First-principles data

Task: estimate the DFT-HSE06 result for the (100) face of beta-molybdenum digermanide (4.9 Å film) (remark: doubtful: it includes the strain energy of another functional's geometry).
Answer: surface energy 1.96 J/m2

Task: estimate the BEEF-vdW result for the (0001) surface of La2Pd6Zn [P-3m1] (11.7 Å film) (remark: doubtful: it includes the strain energy of another functional's geometry).
Answer: surface energy 0.88 J/m2

Task: estimate the DFT (LDA) result for the (010) surface of In3P2As [Cc] (12.6 Å film) (remark: doubtful: it includes the strain energy of another functional's geometry).
Answer: surface energy 0.71 J/m2

Task: estimate the MS-PBEl result for the (11-20) face of Ga2 Si2 Sr1 [P-3m1, No. 164] (8.4 Å film) (remark: doubtful: it includes the strain energy of another functional's geometry).
Answer: surface energy 0.58 J/m2

Task: estimate the BLYP result for the (11-20) face of Ba1 H4 Ti1 [R-3m, No. 166] (6.9 Å film) (remark: doubtful: it includes the strain energy of another functional's geometry).
Answer: surface energy -0.32 J/m2

Q: What does DFT-PBEsol give for the (001) face of Au6 Hf2 Ru1 [C2/m, No. 12] (6.2 Å film)?
A: The surface energy is 1.71 J/m2.

Q: What does DFT-PBEsol give for the (100) face of Mg1 Se4 Si1 Tl2 [I-42m, No. 121] (7.9 Å film)?
A: The surface energy is 0.19 J/m2.

Task: estimate the DFT-PBEsol result for the (110) face of tin(IV) sulfide [I-42d, No. 122] (6.1 Å film).
Answer: surface energy 0.29 J/m2

Task: estimate the DFT-HSE06 result for the (100) surface of Hf4RhPd [Cmmm] (9.2 Å film) (remark: doubtful: it includes the strain energy of another functional's geometry).
Answer: surface energy 1.89 J/m2

Task: estimate the DFT (LDA) result for the (0001) surface of WCuAl [P3112] (4.2 Å film) (remark: doubtful: it includes the strain energy of another functional's geometry).
Answer: surface energy 2.14 J/m2

Task: estimate the DFT-HSE06 result for the (11-20) face of C1 Cu1 Nb2 S2 [P3m1, No. 156] (5.0 Å film) (remark: doubtful: it includes the strain energy of another functional's geometry).
Answer: surface energy 1.27 J/m2

Task: estimate the DFT-r2SCAN result for the (100) surface of RbCaCl3 [I4/mcm] (14.7 Å film).
Answer: surface energy 0.30 J/m2

Task: estimate the EAM (force field) result for the (110) face of Ag2 Au3 [P4/m, No. 83] (4.5 Å film).
Answer: surface energy 1.13 J/m2

Q: What does DFT-PBEsol give for the (110) face of Pd1 Sr1 Te1 [I4₁md, No. 109] (4.7 Å film)?
A: The surface energy is 0.60 J/m2.

Task: estimate the r²SCAN+rVV10 result for the (001) face of Pb4 S1 Se3 [P2₁/m, No. 11] (12.1 Å film).
Answer: surface energy 0.33 J/m2

Task: estimate the EAM (force field) result for the (001) surface of Ni3Cu4 [C2/m] (5.2 Å film).
Answer: surface energy 1.78 J/m2

Task: estimate the DFT-PBEsol result for the (110) face of Ni3 Pd1 [P4/mmm, No. 123] (7.3 Å film).
Answer: surface energy 2.23 J/m2

Q: What does r²SCAN+SOC give for the (100) face of La1 P1 Sc1 [I4/mmm, No. 139] (8.3 Å film) (remark: doubtful: it includes the strain energy of another functional's geometry)?
A: The surface energy is 1.06 J/m2.

Q: What does SG4 give for the (10-11) surface of NiSn [P6/mmm] (11.4 Å film) (remark: doubtful: it includes the strain energy of another functional's geometry)?
A: The surface energy is 1.43 J/m2.

Q: What does PET-OMat-S (machine-learned potential) give for the (10-11) surface of Co2AgSn4 [R-3m] (10.7 Å film)?
A: The surface energy is 0.72 J/m2.

Q: What does PBEsol+D3(BJ) give for the (010) face of Hg1 S1 Sn1 [P2₁/m, No. 11] (6.0 Å film) (remark: doubtful: it includes the strain energy of another functional's geometry)?
A: The surface energy is 0.63 J/m2.

Q: What does DFT-r2SCAN give for the (10-10) face of Cr1 V5 [P6₃/mmc, No. 194] (4.3 Å film)?
A: The surface energy is 2.74 J/m2.

Task: estimate the DFT-r2SCAN result for the (100) face of Bi1 Mg1 Rb1 [P4/nmm, No. 129] (4.9 Å film).
Answer: surface energy 0.34 J/m2

Task: estimate the DFT-r2SCAN result for the (10-10) face of Au1 Ca6 Sb2 [P-62m, No. 189] (14.2 Å film).
Answer: surface energy 0.57 J/m2

Q: What does DFT-HSE06 give for the (100) face of La3 Pt1 Te2 [I4/mmm, No. 139] (4.5 Å film) (remark: doubtful: it includes the strain energy of another functional's geometry)?
A: The surface energy is 0.74 J/m2.

Q: What does EAM (force field) give for the (11-20) face of Ag5 Cu3 [R3m, No. 160] (5.6 Å film)?
A: The surface energy is 1.07 J/m2.

Task: estimate the DFT-HSE06 result for the (100) surface of BaAuAl2Ge [I4mm] (6.6 Å film) (remark: doubtful: it includes the strain energy of another functional's geometry).
Answer: surface energy 0.88 J/m2

Q: What does r²SCAN+SOC give for the (0001) face of Al2 Hf1 Sc4 [R-3m, No. 166] (21.8 Å film)?
A: The surface energy is 1.28 J/m2.

Task: estimate the r²SCAN+SOC result for the (110) surface of WIr2Ga [P4/mmm] (8.0 Å film) (remark: doubtful: it includes the strain energy of another functional's geometry).
Answer: surface energy 2.64 J/m2

Task: estimate the DFT-PBEsol result for the (100) face of Cu1 F3 Fr1 [I4/mcm, No. 140] (9.9 Å film).
Answer: surface energy 0.19 J/m2

Task: estimate the DFT-PBEsol result for the (001) face of Co1 Rh1 [P2/m, No. 10] (18.9 Å film).
Answer: surface energy 2.30 J/m2

Task: estimate the DFT-HSE06 result for the (10-10) face of Al4 Ca1 Ir2 Rh1 [R-3m, No. 166] (4.9 Å film) (remark: doubtful: it includes the strain energy of another functional's geometry).
Answer: surface energy 1.73 J/m2